compound & space group & theory & result \\
\hline
Ti5WCo4 & P4/mmm & EAM (force field) & single-crystal elastic constant C44 90.26 GPa; Poisson's ratio (Voigt–Reuss–Hill average) 0.351; vL (polycrystal) 5.270 km/s; transverse wave speed cT in a polycrystalline solid 2.522 km/s; Debye temperature derived from elastic moduli 344.1 K \\
AlAuCa & P-62m & PET-OMAD-S (machine-learned potential) & single-crystal elastic constant C44 39.62 GPa; Poisson's ratio (Voigt–Reuss–Hill average) 0.307; vL (polycrystal) 3.972 km/s; transverse wave speed cT in a polycrystalline solid 2.094 km/s; Debye temperature derived from elastic moduli 253.6 K \\
Al3CuMg3Ge2 & P-62m & PET-OMat-S (machine-learned potential) & single-crystal elastic constant C44 31.71 GPa; Poisson's ratio (Voigt–Reuss–Hill average) 0.290; vL (polycrystal) 5.497 km/s; transverse wave speed cT in a polycrystalline solid 2.988 km/s; Debye temperature derived from elastic moduli 380.9 K \\
BaGeP2 & I-42d & SOGGA11 & single-crystal elastic constant C44 19.43 GPa; Poisson's ratio (Voigt–Reuss–Hill average) 0.281; vL (polycrystal) 4.109 km/s; transverse wave speed cT in a polycrystalline solid 2.267 km/s; Debye temperature derived from elastic moduli 255.0 K \\
Ga4Pt6CaSr & P6/mmm & GGA-PBEsol & single-crystal elastic constant C44 64.40 GPa; maximum zone-centre phonon frequency ω_max of the modelled cell 274.1 1/cm; enthalpy of mixing ΔH_mix from the P6/mmm end members SrPt3Ga2 and CaPt3Ga2 0.913 meV per atom; Poisson's ratio (Voigt–Reuss–Hill average) 0.290; vL (polycrystal) 4.469 km/s; transverse wave speed cT in a polycrystalline solid 2.430 km/s \\
MgY2Au & P4/mmm & MACE-MPA-0 (machine-learned potential) & single-crystal elastic constant C44 32.79 GPa; Poisson's ratio (Voigt–Reuss–Hill average) 0.298; vL (polycrystal) 3.616 km/s; transverse wave speed cT in a polycrystalline solid 1.939 km/s; Debye temperature derived from elastic moduli 219.4 K \\
InHf4C2Sb & P-6m2 & PET-OMat-S (machine-learned potential) & single-crystal elastic constant C44 77.85 GPa; Poisson's ratio (Voigt–Reuss–Hill average) 0.263; vL (polycrystal) 4.488 km/s; transverse wave speed cT in a polycrystalline solid 2.545 km/s; Debye temperature derived from elastic moduli 323.6 K \\
PtTa2 & I4/mcm & PET-MAD-S 1.6 (machine-learned potential) & single-crystal elastic constant C44 82.07 GPa; Poisson's ratio (Voigt–Reuss–Hill average) 0.355; vL (polycrystal) 4.195 km/s; transverse wave speed cT in a polycrystalline solid 1.986 km/s; Debye temperature derived from elastic moduli 255.5 K \\